DFT results

| Formula | Space group | Theory | Result |
|---|---|---|---|
| SrLaNiCuGe2N2 | Pmm2 | PBEsol | ρ_calc 6.76 g/cm³; electronic DOS g(EF) 0.38 per eV per atom |
| NaGeB3 | R-3m | PBEsol's harmonic phonons, and in part a learned potential's expansion of a structure that it relaxed and DFT didn't | zero-point renormalization of the band gap -238 meV; Eg(300 K) − Eg(static) -325 meV; temperature derivative of the energy gap around 300 K -0.522 meV/K |